Calculated properties

crystal & symmetry & system & functional & remark & result \\
\hline
La$_{4}$Co$_{2}$Sn$_{5}$ & C2/m & - & DFT-r2SCAN & - & net magnetization 0.00 μ_B/atom \\
Ag2ZnSnS4 & I-4 & (213) surface & r²SCAN+rVV10 & may be polar & E$_{surf}$ 0.67 J m⁻² \\
FeCo6Al5 & Cmmm & (010) surface, slab: large & RPBE & - & E$_{ads}$(H) from RPBE -0.439 eV; CO adsorption energy using the revised PBE functional of Hammer, Hansen and Nørskov -1.73 eV; ΔE_H* − ΔE_CO* from RPBE 1.29 eV \\
AgCd$_{2}$AlS$_{4}$ & I$\bar{4}$2m & (001) facet & r²SCAN+rVV10 & - & E$_{surf}$ 0.70 J m⁻² \\
Ca$_{3}$In$_{2}$Br$_{8}$ & R$\bar{3}$m & - & r²SCAN+U, scaled to measurement & - & Mn²⁺ luminescence energy from r2SCAN+U 2.01 eV \\
CrSn$_{15}$O$_{32}$ & Fmmm & (001) facet & DFT-r2SCAN & may be polar & E$_{surf}$ 1.32 J m⁻² \\
CaZn$_{2}$Si$_{2}$ & C2/m & (11$\bar{2}$) facet & r²SCAN+rVV10 & - & electron work function 4.14 eV \\
SrTi$_{2}$Bi$_{2}$O & P4/mmm & (001) facet & DFT-r2SCAN & on (001), N next to Sr, H to Bi and Sr & r2SCAN activation energy for dissociation of adsorbed NH$_{3}$ 1.30 eV; ΔE‡_diss from NH$_{3}$(g) (r²SCAN) 0.57 eV; r²SCAN transition state energy for dissociative chemisorption of NH$_{3}$ 0.57 eV \\
PbMg$_{12}$Cd$_{3}$Te$_{16}$ & I$\bar{4}$3m & (110) facet & DFT-r2SCAN & - & E$_{surf}$ 0.31 J m⁻² \\
ZrSi$_{2}$O$_{6}$ & C2/c & - & DFT-r2SCAN & - & crystallographic density D$_{x}$ 3.50 g/cm^3; decomposition energy ΔE$_{d}$ (compound minus competing phases) 58 meV per atom; cohesive energy (E$_{coh}$) 6.77 eV atom⁻¹ \\
Y$_{11}$Mg$_{9}$Cu$_{4}$ & Cmmm & - & DFT-r2SCAN & - & average volume per atom 25.2 Å³ per atom \\
LuZnGaO$_{4}$ & C2/m & (100) facet & DFT-r2SCAN & on (100), O next to Ga, H to O & dissociation barrier of adsorbed H$_{2}$O with the functional used in this calculation 0.33 eV; energy of the H$_{2}$O splitting transition state in the functional used for this attempt -0.14 eV; E$_{ads}$(dissociated H$_{2}$O, adjacent fragments, this run's functional) -0.19 eV \\